Calculated properties

Task: estimate the r2SCAN50 result for P<sub>2</sub>Se<sub>5</sub> (Fdd2) (same cell size and shape as As<sub>2</sub>Se<sub>5</sub>).
Answer: calculated band-gap energy 5.35 eV

Task: estimate the HSEsol result for PtNi<sub>2</sub>Si<sub>4</sub> (R-3m) (pressurized to 9 GPa).
Answer: calculated band-gap energy 0.00 eV